Relaxed structures from a DFT study of the reaction SiCl3* → SiCl2* + Cl* (further dissociation; following Si2Cl6 → SiCl3* + SiCl3*; the grafted Si is bonded to one N of the surface; SiCl3 = trichlorosilyl) on bare β-Si3N4(0001)

They can include metastable forms and reference structures, such as a clean host or a free molecule. Learned potentials proposed many of the starting structures, and made any amorphous part.

A slab (Cl6H18N60Si47), relaxed in r2SCAN+rVV10 with the first 60 atoms held:
131
Lattice="13.1581 0 0 -6.5791 11.3953 0 0 0 22.5" pbc="T T F"
H 10.907 0.976 6
H 6.859 1.361 6
H 1.971 1.461 6
H 4.328 4.775 6
H 0.28 5.159 6
H 8.55 5.26 6
H -2.251 8.573 6
H 6.859 8.958 6
H 1.971 9.058 6
H 4.546 1.866 6.36
H -0.657 2.727 6.36
H 9.269 3.005 6.359
H -2.033 5.664 6.36
H 5.922 6.525 6.36
H 2.689 6.803 6.359
H 4.546 9.463 6.36
H -0.657 10.323 6.36
H -3.89 10.602 6.359
N 8.772 0 7.197
Si 10.487 0.212 7.197
Si 7.731 1.379 7.197
Si 1.52 2.207 7.197
N -0.203 2.392 7.197
N 4.609 2.426 7.197
N 8.752 2.779 7.197
N 2.193 3.798 7.197
Si 3.908 4.011 7.197
Si 1.152 5.177 7.197
Si 8.099 6.006 7.197
N -1.97 6.225 7.197
N 6.376 6.191 7.197
N 2.173 6.577 7.197
N -4.386 7.597 7.197
Si -2.672 7.809 7.197
Si 7.731 8.975 7.197
Si 1.52 9.804 7.197
N -0.203 9.989 7.197
N 4.609 10.023 7.197
N -4.406 10.375 7.197
N 4.386 0 8.649
N 10.985 1.02 8.649
N 1.97 1.372 8.649
N 6.783 1.406 8.649
Si 5.059 1.591 8.649
Si -1.152 2.42 8.649
Si 9.251 3.586 8.649
N -2.193 3.799 8.649
N 4.406 4.818 8.649
N 0.203 5.205 8.649
N 8.549 5.171 8.649
Si -1.52 5.389 8.649
Si 5.427 6.218 8.649
Si 2.672 7.384 8.649
N 4.386 7.597 8.649
N -2.173 8.617 8.649
N 1.97 8.969 8.649
N 6.782 9.003 8.649
Si 5.059 9.188 8.649
Si -1.152 10.017 8.649
Si -3.908 11.183 8.649
N 8.768 0.007 10.125
Si 10.489 0.185 10.082
Si 7.738 1.405 10.074
Si 1.515 2.204 10.1
N -0.212 2.381 10.088
N 4.648 2.418 10.11
N 8.736 2.813 10.106
N 2.193 3.791 10.128
Si 3.916 3.988 10.07
Si 1.148 5.2 10.129
Si 8.06 6.01 10.07
N -1.941 6.221 10.095
N 6.341 6.172 10.114
N 2.157 6.611 10.097
N 8.764 7.602 10.137
Si -2.656 7.79 10.073
Si 7.742 9.014 10.099
Si 1.497 9.803 10.071
N -0.222 9.961 10.106
N 4.638 10.011 10.126
N -4.417 10.419 10.111
N 10.987 0.99 11.528
Si -1.226 2.462 11.476
N 10.923 3.816 11.528
N 4.329 4.826 11.536
N 8.545 5.212 11.539
N -2.225 8.636 11.537
N 2.078 9.043 11.529
N 4.399 0.014 11.573
N 1.93 1.393 11.602
N 6.824 1.356 11.558
Si 5.08 1.595 11.64
Si 9.222 3.615 11.616
N 0.208 5.125 11.591
Si -1.504 5.392 11.611
Si 5.406 6.185 11.64
Si 2.653 7.364 11.622
N 4.387 7.59 11.617
N 6.796 8.984 11.587
Si 5.072 9.138 11.575
Si -1.156 10.021 11.628
Si -3.89 11.186 11.637
Si 7.977 1.434 12.796
Si 3.8 3.776 12.763
Si 7.914 6.163 12.789
Si -2.739 7.585 12.762
Si 1.388 9.973 12.762
N -0.307 2.444 12.934
Si 7.9 9.074 12.911
Si 10.59 0.26 13.035
Si 1.395 2.278 12.958
N 4.604 2.409 13.026
N 8.847 2.767 13.029
N -2.066 6.16 12.984
N 6.332 6.196 13.046
N 2.155 6.598 12.973
N -0.193 10.032 13.009
N -4.336 10.378 13.016
Si 1.182 5.305 13.062
N 4.63 10.005 13.085
N 2.159 3.782 13.215
N 8.765 7.592 13.23
N 8.841 0.001 13.264
Si 12.062 1.708 14.248
Si 4.771 9.309 14.621
Cl 0.152 5.243 14.839
Cl 1.02 1.116 14.889
Cl 6.832 8.962 14.973
Cl 3.864 7.623 15.126
Cl 11.369 2.703 15.856
Cl 4.311 10.663 16.08

A slab (Cl6H18N60Si47), relaxed in r2SCAN+rVV10 with the first 60 atoms held:
131
Lattice="13.1581 0 0 -6.5791 11.3953 0 0 0 22.5" pbc="T T F"
H 10.907 0.976 6
H 6.859 1.361 6
H 1.971 1.461 6
H 4.328 4.775 6
H 0.28 5.159 6
H 8.55 5.26 6
H -2.251 8.573 6
H 6.859 8.958 6
H 1.971 9.058 6
H 4.546 1.866 6.36
H -0.657 2.727 6.36
H 9.268 3.005 6.359
H -2.033 5.664 6.36
H 5.922 6.525 6.36
H 2.69 6.803 6.359
H 4.546 9.463 6.36
H -0.657 10.323 6.36
H -3.89 10.602 6.359
N 8.772 0 7.197
Si 10.487 0.212 7.197
Si 7.731 1.378 7.197
Si 1.52 2.207 7.197
N -0.203 2.392 7.197
N 4.609 2.426 7.197
N 8.752 2.779 7.197
N 2.193 3.798 7.197
Si 3.908 4.011 7.197
Si 1.152 5.177 7.197
Si 8.099 6.006 7.197
N -1.97 6.225 7.197
N 6.376 6.19 7.197
N 2.173 6.577 7.197
N -4.386 7.597 7.197
Si -2.672 7.809 7.197
Si 7.731 8.975 7.197
Si 1.52 9.804 7.197
N -0.203 9.989 7.197
N 4.609 10.023 7.197
N -4.406 10.375 7.197
N 4.386 0 8.649
N 10.985 1.02 8.649
N 1.97 1.372 8.649
N 6.782 1.406 8.649
Si 5.059 1.591 8.649
Si -1.152 2.42 8.649
Si 9.251 3.586 8.649
N -2.193 3.798 8.649
N 4.406 4.818 8.649
N 0.203 5.205 8.649
N 8.549 5.171 8.649
Si -1.52 5.39 8.649
Si 5.427 6.218 8.649
Si 2.672 7.384 8.649
N 4.386 7.597 8.649
N -2.173 8.617 8.649
N 1.97 8.969 8.649
N 6.782 9.003 8.649
Si 5.059 9.188 8.649
Si -1.152 10.017 8.649
Si -3.908 11.183 8.649
N 8.773 0.011 10.117
Si 10.5 0.198 10.113
Si 7.747 1.408 10.072
Si 1.502 2.208 10.069
N -0.22 2.354 10.099
N 4.66 2.426 10.11
N 8.748 2.817 10.109
N 2.201 3.801 10.114
Si 3.928 3.987 10.074
Si 1.168 5.195 10.067
Si 8.069 6.005 10.075
N -1.937 6.217 10.104
N 6.341 6.164 10.115
N 2.159 6.616 10.107
N 8.754 7.601 10.134
Si -2.669 7.788 10.069
Si 7.732 9.017 10.111
Si 1.498 9.816 10.067
N -0.221 9.958 10.102
N 4.637 10.011 10.132
N -4.422 10.419 10.11
N 6.812 1.347 11.541
N 2.055 1.443 11.528
N 0.225 5.087 11.523
N 8.616 5.225 11.539
N -2.254 8.647 11.519
N 2.047 9.049 11.537
N 4.406 0.007 11.562
N 10.967 0.971 11.586
Si 5.083 1.582 11.628
Si -1.155 2.385 11.604
Si 9.266 3.599 11.625
N -2.178 3.781 11.584
N 4.321 4.837 11.554
Si -1.502 5.374 11.619
Si 5.418 6.203 11.639
Si 2.639 7.406 11.623
N 4.374 7.6 11.642
N 6.794 8.991 11.611
Si 5.064 9.172 11.607
Si -1.165 10.008 11.619
Si -3.882 11.199 11.626
Si 7.937 1.441 12.8
Si 1.361 2.322 12.791
Si 3.866 3.767 12.791
Si 1.345 5.238 12.779
Si 7.96 6.183 12.777
Si -2.695 7.597 12.767
Si 1.334 9.986 12.763
Si -5.258 9.118 12.948
N -0.222 2.314 13.004
N 4.642 2.392 13.037
N 8.804 2.773 13.016
N -1.906 6.227 13.001
N 6.378 6.189 13.011
N 2.105 6.621 13
N -0.245 9.962 13.021
N -4.377 10.458 13.024
Si 10.525 0.307 13.129
N 4.577 10.009 13.125
N -4.353 7.618 13.229
N 2.182 11.393 13.24
N 2.186 3.788 13.257
Si 4.732 9.165 14.598
Cl 4.225 7.264 14.947
Si 11.003 1.838 14.964
Cl -1.954 3.87 14.955
Cl 6.846 9.133 14.983
Cl -0.504 1.176 16.029
Cl 3.877 10.129 16.135
Cl 9.332 1.672 16.196

A slab (Cl6H18N60Si47), relaxed in r2SCAN+rVV10 with the first 60 atoms held:
131
Lattice="13.1581 0 0 -6.5791 11.3953 0 0 0 22.5" pbc="T T F"
H 10.907 0.976 6
H 6.859 1.361 6
H 1.971 1.461 6
H 4.328 4.775 6
H 0.28 5.159 6
H 8.55 5.26 6
H -2.251 8.573 6
H 6.859 8.958 6
H 1.971 9.058 6
H 4.546 1.866 6.36
H -0.657 2.727 6.36
H 9.268 3.005 6.359
H -2.033 5.664 6.36
H 5.922 6.525 6.36
H 2.69 6.803 6.359
H 4.546 9.463 6.36
H -0.657 10.323 6.36
H -3.89 10.602 6.359
N 8.772 0 7.197
Si 10.487 0.212 7.197
Si 7.731 1.378 7.197
Si 1.52 2.207 7.197
N -0.203 2.392 7.197
N 4.609 2.426 7.197
N 8.752 2.779 7.197
N 2.193 3.798 7.197
Si 3.908 4.011 7.197
Si 1.152 5.177 7.197
Si 8.099 6.006 7.197
N -1.97 6.225 7.197
N 6.376 6.19 7.197
N 2.173 6.577 7.197
N -4.386 7.597 7.197
Si -2.672 7.809 7.197
Si 7.731 8.975 7.197
Si 1.52 9.804 7.197
N -0.203 9.989 7.197
N 4.609 10.023 7.197
N -4.406 10.375 7.197
N 4.386 0 8.649
N 10.985 1.02 8.649
N 1.97 1.372 8.649
N 6.782 1.406 8.649
Si 5.059 1.591 8.649
Si -1.152 2.42 8.649
Si 9.251 3.586 8.649
N -2.193 3.798 8.649
N 4.406 4.818 8.649
N 0.203 5.205 8.649
N 8.549 5.171 8.649
Si -1.52 5.39 8.649
Si 5.427 6.218 8.649
Si 2.672 7.384 8.649
N 4.386 7.597 8.649
N -2.173 8.617 8.649
N 1.97 8.969 8.649
N 6.782 9.003 8.649
Si 5.059 9.188 8.649
Si -1.152 10.017 8.649
Si -3.908 11.183 8.649
N 8.752 0.001 10.11
Si 10.454 0.225 10.079
Si 7.724 1.404 10.078
Si 1.53 2.189 10.124
N -0.206 2.357 10.113
N 4.648 2.422 10.103
N 8.756 2.796 10.101
N 2.212 3.792 10.105
Si 3.937 3.992 10.128
Si 1.175 5.163 10.068
Si 8.07 6.009 10.074
N -1.941 6.203 10.107
N 6.324 6.204 10.136
N 2.185 6.621 10.128
N 8.768 7.593 10.127
Si -2.653 7.78 10.072
Si 7.767 9.008 10.076
Si 1.475 9.813 10.065
N -0.235 9.952 10.108
N 4.6 10.022 10.068
N -4.414 10.409 10.099
N 10.945 0.988 11.523
N 6.788 1.317 11.528
N 0.212 5.073 11.505
N 8.646 5.197 11.499
N -2.229 8.613 11.529
N 6.794 8.958 11.53
N 2.021 9.058 11.545
Si 5.128 9.301 11.493
N 1.966 1.385 11.593
Si 5.037 1.6 11.643
Si -1.148 2.373 11.579
Si 9.271 3.569 11.616
N -2.167 3.758 11.617
N 4.308 4.861 11.597
Si -1.499 5.362 11.622
Si -1.188 10.016 11.631
Si -3.916 11.173 11.645
N -2.206 11.393 11.579
Si 5.455 6.115 11.687
Si 2.519 7.405 11.665
N 4.398 7.684 12.051
Si 7.88 1.47 12.805
Si 1.349 5.187 12.759
Si 8.029 6.096 12.785
Si -2.673 7.572 12.784
Si 1.31 10.01 12.782
Si 7.871 8.99 12.907
N 4.529 10.046 12.937
N 4.691 2.462 12.991
N 8.763 2.794 13.012
N 6.453 6.138 13.002
N -1.92 6.178 13.024
N 2.001 6.634 13.019
N -0.265 9.963 13.035
N -4.383 10.299 12.985
Si 10.492 0.293 13.052
N -0.237 2.165 13.083
Si 1.512 2.163 13.078
N 2.147 3.779 13.144
Si 3.95 3.903 13.083
N -4.335 7.547 13.238
N 8.74 0.028 13.261
Si 4.474 8.528 13.693
Si 11.831 1.688 14.368
Cl 6.371 8.548 14.694
Cl 2.217 1.342 14.789
Cl 4.351 4.96 14.81
Cl 3.168 8.38 15.198
Cl 11.132 3.335 15.336
Cl 12.498 0.443 15.857

A slab (Cl6H18N60Si47), relaxed in r2SCAN+rVV10 with the first 60 atoms held:
131
Lattice="13.1581 0 0 -6.5791 11.3953 0 0 0 22.5" pbc="T T F"
H 10.907 0.976 6
H 6.859 1.361 6
H 1.971 1.461 6
H 4.328 4.775 6
H 0.28 5.159 6
H 8.55 5.26 6
H -2.251 8.573 6
H 6.859 8.958 6
H 1.971 9.058 6
H 4.546 1.866 6.36
H -0.657 2.727 6.36
H 9.268 3.005 6.359
H -2.033 5.664 6.36
H 5.922 6.525 6.36
H 2.69 6.803 6.359
H 4.546 9.463 6.36
H -0.657 10.323 6.36
H -3.89 10.602 6.359
N 8.772 0 7.197
Si 10.487 0.212 7.197
Si 7.731 1.378 7.197
Si 1.52 2.207 7.197
N -0.203 2.392 7.197
N 4.609 2.426 7.197
N 8.752 2.779 7.197
N 2.193 3.798 7.197
Si 3.908 4.011 7.197
Si 1.152 5.177 7.197
Si 8.099 6.006 7.197
N -1.97 6.225 7.197
N 6.376 6.19 7.197
N 2.173 6.577 7.197
N -4.386 7.597 7.197
Si -2.672 7.809 7.197
Si 7.731 8.975 7.197
Si 1.52 9.804 7.197
N -0.203 9.989 7.197
N 4.609 10.023 7.197
N -4.406 10.375 7.197
N 4.386 0 8.649
N 10.985 1.02 8.649
N 1.97 1.372 8.649
N 6.782 1.406 8.649
Si 5.059 1.591 8.649
Si -1.152 2.42 8.649
Si 9.251 3.586 8.649
N -2.193 3.798 8.649
N 4.406 4.818 8.649
N 0.203 5.205 8.649
N 8.549 5.171 8.649
Si -1.52 5.39 8.649
Si 5.427 6.218 8.649
Si 2.672 7.384 8.649
N 4.386 7.597 8.649
N -2.173 8.617 8.649
N 1.97 8.969 8.649
N 6.782 9.003 8.649
Si 5.059 9.188 8.649
Si -1.152 10.017 8.649
Si -3.908 11.183 8.649
N 8.77 0.017 10.109
Si 10.479 0.229 10.111
Si 7.732 1.414 10.083
Si 1.495 2.212 10.074
N -0.235 2.371 10.104
N 4.678 2.414 10.108
N 8.723 2.84 10.124
N 2.212 3.806 10.12
Si 3.949 3.967 10.131
Si 1.169 5.181 10.075
Si 8.059 6.008 10.086
N -1.954 6.195 10.112
N 6.325 6.208 10.127
N 2.189 6.61 10.115
N 8.767 7.585 10.13
Si -2.651 7.778 10.071
Si 7.776 9.018 10.084
Si 1.492 9.823 10.062
N -0.218 9.942 10.095
N 4.603 10.028 10.056
N -4.394 10.41 10.1
N 2.021 1.424 11.513
N 0.22 5.105 11.529
N -2.224 8.618 11.525
N 2.032 9.044 11.524
Si 5.135 9.277 11.459
N -2.16 11.37 11.519
N 11.005 0.903 11.612
N 6.833 1.293 11.554
Si 5.083 1.556 11.636
Si -1.183 2.38 11.625
N 10.922 3.778 11.591
N 4.395 4.776 11.634
N 8.41 5.231 11.638
Si -1.509 5.348 11.634
Si 5.363 6.159 11.588
Si 2.554 7.408 11.637
N 6.837 9.043 11.554
Si -1.15 9.999 11.618
Si -3.863 11.219 11.616
Si 9.202 3.603 11.68
N 4.38 7.634 11.811
Si 7.99 1.385 12.802
Si 1.366 2.324 12.793
Si 1.374 5.177 12.785
Si 7.885 6.329 12.822
Si -2.688 7.58 12.768
Si 1.36 9.97 12.788
N 4.616 2.314 13.004
N -0.231 2.371 12.999
N -1.979 6.169 13.021
N 2.098 6.594 12.999
N 6.244 6.617 13.038
Si -5.261 9.21 12.976
N 4.643 9.796 12.997
N -0.223 9.957 13.018
N -4.352 10.52 13.035
Si 10.663 0.066 13.131
N 8.748 2.773 13.051
Si 4.003 3.802 13.114
N 2.196 3.754 13.233
N -4.349 7.683 13.21
N 2.271 11.338 13.256
Si 5.009 8.085 13.575
Cl 6.747 8.976 14.803
Cl 4.585 4.686 14.86
Si 11.549 1.138 15.053
Cl 3.865 7.765 15.189
Cl 11 3.036 15.505
Cl 0.367 0.864 15.594
Cl 3.979 11.317 16.428

A slab (Cl6H18N60Si47), relaxed in r2SCAN+rVV10 with the first 60 atoms held:
131
Lattice="13.1581 0 0 -6.5791 11.3953 0 0 0 22.5" pbc="T T F"
H 10.907 0.976 6
H 6.859 1.361 6
H 1.971 1.461 6
H 4.328 4.775 6
H 0.28 5.159 6
H 8.55 5.26 6
H -2.251 8.573 6
H 6.859 8.958 6
H 1.971 9.058 6
H 4.546 1.866 6.36
H -0.657 2.727 6.36
H 9.268 3.005 6.359
H -2.033 5.664 6.36
H 5.922 6.525 6.36
H 2.69 6.803 6.359
H 4.546 9.463 6.36
H -0.657 10.323 6.36
H -3.89 10.602 6.359
N 8.772 0 7.197
Si 10.487 0.212 7.197
Si 7.731 1.378 7.197
Si 1.52 2.207 7.197
N -0.203 2.392 7.197
N 4.609 2.426 7.197
N 8.752 2.779 7.197
N 2.193 3.798 7.197
Si 3.908 4.011 7.197
Si 1.152 5.177 7.197
Si 8.099 6.006 7.197
N -1.97 6.225 7.197
N 6.376 6.19 7.197
N 2.173 6.577 7.197
N -4.386 7.597 7.197
Si -2.672 7.809 7.197
Si 7.731 8.975 7.197
Si 1.52 9.804 7.197
N -0.203 9.989 7.197
N 4.609 10.023 7.197
N -4.406 10.375 7.197
N 4.386 0 8.649
N 10.985 1.02 8.649
N 1.97 1.372 8.649
N 6.782 1.406 8.649
Si 5.059 1.591 8.649
Si -1.152 2.42 8.649
Si 9.251 3.586 8.649
N -2.193 3.798 8.649
N 4.406 4.818 8.649
N 0.203 5.205 8.649
N 8.549 5.171 8.649
Si -1.52 5.39 8.649
Si 5.427 6.218 8.649
Si 2.672 7.384 8.649
N 4.386 7.597 8.649
N -2.173 8.617 8.649
N 1.97 8.969 8.649
N 6.782 9.003 8.649
Si 5.059 9.188 8.649
Si -1.152 10.017 8.649
Si -3.908 11.183 8.649
N 8.79 0.011 10.116
Si 10.512 0.19 10.133
Si 7.755 1.408 10.068
Si 1.488 2.188 10.083
N -0.232 2.358 10.115
N 4.665 2.428 10.107
N 8.767 2.812 10.107
N 2.196 3.787 10.116
Si 3.924 3.968 10.065
Si 1.158 5.156 10.066
Si 8.086 6.021 10.072
N -1.915 6.214 10.115
N 6.334 6.183 10.121
N 2.176 6.571 10.065
N 8.759 7.61 10.115
Si -2.66 7.789 10.074
Si 7.741 9.029 10.13
Si 1.474 9.837 10.077
N -0.231 9.98 10.093
N 4.616 9.972 10.125
N -4.431 10.436 10.107
N 4.394 0.023 11.525
N 6.826 1.345 11.526
N 4.321 4.818 11.544
N 8.637 5.242 11.52
Si 2.556 7.437 11.467
N -2.239 8.641 11.512
N 1.93 9.012 11.541
N 2.043 1.458 11.554
Si 5.105 1.568 11.62
Si 9.271 3.614 11.627
N -2.16 3.785 11.586
N 0.302 5.222 11.583
Si 5.468 6.114 11.65
N 6.813 9 11.628
Si 5.124 9.194 11.593
Si -1.177 10.029 11.618
Si -3.886 11.198 11.635
N 11.041 0.874 11.655
Si -1.162 2.368 11.652
Si -1.483 5.385 11.652
N 4.348 7.573 11.832
Si 7.987 1.445 12.762
Si 1.376 2.364 12.816
Si 3.923 3.751 12.807
Si 1.454 5.297 12.819
Si 7.992 6.186 12.781
Si -2.683 7.606 12.776
Si 1.299 9.908 12.944
N 4.67 2.366 13.044
N -0.203 2.479 13.024
N 8.766 2.823 13.004
N 6.404 6.099 13.008
N -1.887 6.231 13.033
N 2.312 6.693 12.989
N -0.301 9.979 13.015
N -4.355 10.445 13.009
Si 7.858 9.137 13.103
N 4.338 9.71 13.055
N 8.761 0 13.199
Si 10.534 0.056 13.153
N -4.335 7.609 13.205
N 2.248 3.839 13.281
Si 3.766 8.077 13.587
Cl 1.999 8.893 14.743
Cl 6.84 9.06 14.868
Si 11.415 1.029 15.158
Cl 4.455 7.029 15.169
Cl 10.79 2.915 15.57
Cl 0.242 0.907 15.673
Cl 3.909 11.177 16.525
